Computed values

r²SCAN gives CoAuS2 (#194) (remark: without LO-TO splitting) a top zone-centre optical mode of 437 1/cm.
r²SCAN gives Lu3(SeO3)4F (P63) (remark: without LO-TO splitting) a top zone-centre optical mode of 890 1/cm.
r2SCAN+rVV10 gives Sc2VTe4 (#8) (remark: without LO-TO splitting) a top zone-centre optical mode of 274 1/cm.
r2SCAN+U gives CaLaBiFeO6 (#7) (remark: without LO-TO splitting) a top zone-centre optical mode of 577 1/cm.
r2SCAN+rVV10 predicts that SrMnGe (#129) (remark: without LO-TO splitting) has a top zone-centre optical mode of 217 1/cm.
r2SCAN+rVV10 gives PbCu(SO4)(OH)2 (P21/m) (remark: without LO-TO splitting) a top zone-centre optical mode of 3567 1/cm.
r2SCAN+rVV10 gives ordered Mg0.2Zn0.8Te (#156) (remark: without LO-TO splitting) a top zone-centre optical mode of 303 1/cm.
r²SCAN gives VRh (#65) (remark: without LO-TO splitting) a top zone-centre optical mode of 281 1/cm.